{"compound": "the aqueous cleavage of the Ge-Si bond of GeH2(OH)-SiH3 (a cluster model of SiGe) by OH⁻ with N(CH3)4⁺", "system": "3 further explicit waters, etchant at 1 mol/L, its parts already together, associative path", "method": "PBE0-D3(BJ)/SMD//B3LYP-D4", "remark": "this method missed its lab check; ωB97M-V's barriers for Ge and SiGe are far above those from measured etch rates", "largest free energy barrier at 25 °C measured from the reactants or any preceding minimum [kJ mol⁻¹]": 85.8, "per-bond log10 TST rate (rate in s⁻¹) for 1 M preassociated etchant at T = 25 °C": -2.2}
{"compound": "product complex of the gas-phase ligand exchange TiH2CpCl + SiH4 → TiH3Cp + SiH3Cl", "system": "S = 0", "method": "ωB97M-V//ωB97X-D3(BJ)", "remark": "not checked against measurements", "ΔH_298 with respect to the isolated reactants [kJ mol⁻¹]": 63.1}